MgNiN (P4_2/mmc), Sn(Mg) center, 1 in 8 by PBEsol -> unit-cell edge length a 3.469 Å, c-axis lattice parameter 6.074 Å, average distance from the dopant site to its 4 nearest neighbors 2.444 Å, lattice volume change on a per-atom basis 3.238 %
ordered Zr0.5Ti0.5N (I4_1/amd), neutral Zr(Ti) center, 32-atom cell by PBEsol -> average DOS within approximately ±0.4 eV of the Fermi level 0.397 states/eV per atom
Zr8CN7 (P4/mmm), neutral V(N) center (site 4 of 4), 32-atom cell, from the pure elements by r2SCAN -> ΔE_f 3.5 eV
Mo4Co3Ir (Pmm2) by r2SCAN -> average DOS within approximately ±0.4 eV of the Fermi level 0.902 states/eV per atom, mixing enthalpy with respect to Pmma MoIr and Pmma MoCo 18.45 meV atom⁻¹
Pb7SnSe3Te5 (P1), In substituting for Pb (site 2 of 7), 1 in 14 by HSE06 -> calculated maximum gap around the Fermi energy 0.208 eV, calculated HOMO-LUMO gap 0.000 eV
TaWCN (11-20) surface (P-6m2), 4.4 Å film by PBEsol -> vacuum work function 4.4 eV
Ti5Ta2Pd (Fmm2), neutral O(i) center, 32-atom cell, from the pure elements by r2SCAN -> ΔE_f -5.5 eV
Ca5Pd4Ag (110) surface (P4/mmm), 9.9 Å film by HSE12s (remark: doubtful: it includes the strain energy of another functional's geometry) -> surface energy γ 0.7 J/m^2
Pd3AuSn6 (R-3m) by PET-OMAD-S (machine-learned potential) -> frequency of the lowest Γ-point optical mode (negative values denote imaginary frequencies) 37.73 1/cm
RaPtBr6 (R-3m) by mBEEF (remark: doubtful) -> CBM effective mass 0.48 m₀
CsRbO (11-20) surface (R3m), 4.1 Å film by r2SCAN -> calculated band gap E_g 0.9 eV
Mg2Au4AgAl (R-3m) by LDA -> average DOS within approximately ±0.4 eV of the Fermi level 0.264 states/eV per atom